Crystal; Space group; Case; Theory; Remark; Result
BP (F-43m) with Ge on 3.12% of the P sites (1.3×10²¹ cm⁻³); -; periodic array of neutral dopants, at the undoped r2SCAN lattice, no spin-orbit coupling; r²SCAN; the same calculation in HSE06 missed its lab check; "hole effective mass from the plasma frequency 0.430 m_0; ħω_p 2.07 eV"
NbOI₂-structured monolayer TiOCl₂; -; polar input structure, geometry optimized; HSE06 on r2SCAN+rVV10 geometries; "not checked against measurements; another form is lower than the polar one"; computed energy band gap 3.5 eV
Ga-Zn-O in the amorphous phase (Ga:Zn at. ratio 1:1); -; "O atom (bonded to 1 Ga and 2 Zn; 2.84 Å from the defect) at an O vacancy holding one H (charge +1; as H on metal; the missing O was bonded to 1 Ga and 3 Zn; nearest metals Zn at 2.0 Å, Zn at 2.0 Å, Ga at 2.1 Å, Zn at 2.1 Å and Ga at 3.2 Å)"; r²SCAN; "not checked against measurements; a learned potential made the glass; without the cell's charged background, about 0.2 eV higher per unit of positive charge; with the core hole its sign may differ"; "O 1s binding energy shift in the initial-state approximation, relative to the O mean in the pristine film -0.10 eV; O 1s binding energy shift in the initial-state approximation, relative to the same atom without the defect 0.11 eV"
ferroelectric orthorhombic hafnium(IV) oxide; -; pair made of C replacing O and Ti replacing Hf, defect charge -1, S = 1/2, O position (3 × Hf, d_avg = 2.10 Å), ~C1 point symmetry; r2SCAN on HSE06 geometries; "this charge is never the stable one; the electron may be partly the host's own"; "combined contribution of all carbon atoms to the net spin magnetisation 0.67 electrons; combined contribution of all hafnium atoms to the net spin magnetisation 0.02 electrons; combined contribution of all oxygen atoms to the net spin magnetisation 0.21 electrons; combined contribution of all titanium atoms to the net spin magnetisation 0.10 electrons"
In-Ga-O in the amorphous phase (In:Ga at. ratio 1:2); -; mean spectrum of 8 random O atoms, defect-free quenched configuration #4, spectral broadening 1 eV, measured ZnO peak used as the energy calibration standard; LAK with a full core hole on r2SCAN geometries; "such values missed their lab check; a learned potential made the glass"; "photon energy at which the O K-edge absorption cross section first reaches 0.25 Mb 532.24 eV; normalized first moment of the O K-edge XAS spectrum over 528–548 eV 538.60 eV; O K-edge NEXAFS peak energy (sole peak) 533.9 eV"
Al4Sb3As; P-43m; Bi on Al's site, an ordered alloy; r2SCAN+rVV10; -; "number of unpaired electrons (q = +2) 0.0; number of unpaired electrons (q = +1) 1; number of unpaired electrons (q = 0) 0.0; Bi local moment for q = +1 (PAW sphere) -0.01 μB"
amorphous In-Ga-Zn-O (In:Ga:Zn = 1:2:1); -; "Ga atom (bonded to 5 O; 3.22 Å from the defect) at an O vacancy with one H 3.5 Å away (charge -1; as H on metal; the missing O was bonded to 1 In and 2 Ga; the metals nearest to the vacant site are In at 1.5 Å, Ga at 1.7 Å, In at 2.6 Å, Ga at 2.9 Å and Ga at 3.2 Å)"; r²SCAN; "such values missed their lab check; a learned potential made the glass; metals trap two of the electrons, and in HSE06 such forms are almost never as stable as charge +1"; "⁷¹Ga quadrupole coupling C_Q (eQV_zz/h) 6.1 MHz; asymmetry parameter η of the electric field gradient tensor 0.28"
clean Si(100)-p(2×2) buckled-dimer surface after addition of 8.5 Br atoms per nm²; -; recoil ejection of Br from the surface, topmost Br, bonded to 1 surface Si atom, initial velocity along the outward normal, 1.18 nm² supercell, T = 0 K; r2SCAN+rVV10 on r2SCAN geometries; the same calculation in r2SCAN missed its lab check on differences between elements' cohesive energies; energy cost of removing a neutral bromine atom with all atomic positions fixed 3.69 eV
α-cristobalite SiO2(101) with 4.9 single silanols per nm²; -; "reaction O-Zr(NEtMe)2(OH)* + H2O → O-Zr(NEtMe)(OH)2* + HNEtMe (co-reactant's ligand exchange; following O-H* + Zr(NEtMe)4 → O-Zr(NEtMe)3* + HNEtMe and then O-Zr(NEtMe)3* + H2O → O-Zr(NEtMe)2(OH)* + HNEtMe; the grafted Zr is bonded to one O and one OH of the surface), 1.63 nm² cell"; r2SCAN+rVV10; -; "vacuum-aligned highest occupied eigenvalue of the initial slab -5.06 eV; slab LUMO energy relative to vacuum before the reaction step -1.35 eV; outward dipole moment of the cell at the transition state relative to the unreacted surface 0.46 e Å"
Si-rich hydrogenated amorphous silicon nitride (a-SiN:H, 13 at.% H, Si₅₂N₅₆H₁₆ supercell); -; reaction Si-N + HBr → Si-Br + H-N of one molecule with one Si-N bond, lowest identified by screening such bonds; r2SCAN+rVV10; "barely checked against measurements; the glass is a bond-switching model; probably about 0.2 eV too low, to judge by coupled cluster on molecules; the molecule may have easier ways to react; the attacked bond doesn't fully break"; ETS (vs. free gas + empty glass) -0.30 eV
Zr(CH3O)(MeCp)(CH3) adsorbed on Al-terminated D023-ZrAl3(110); -; -; rev-vdW-DF2; -; carbon–oxygen bond length in the adsorbate 1.43 Å
4H-carborundum; P6₃mc; pair made of Cl replacing C and Mg replacing Si, 4H polytype, charge 0, spin 1/2, on the hexagonal site of C and the quasi-cubic site of Si, about C1 symmetry, nucleus: Cl with 3 Si at 2.21 to 2.47 Å and 1 Mg at 2.32 Å, part of the defect, 2.47 Å from the atom with the most spin; HSE; "the isotropic part lacks core polarization; in a test radical the isotropic part was over 25% off the all-electron value"; "chlorine-35 hyperfine interaction principal value closest to zero 48.7 MHz; ³⁵Cl A-tensor eigenvalue with the middle absolute value 49.8 MHz; ³⁵Cl A-tensor eigenvalue with the largest absolute value 54.0 MHz"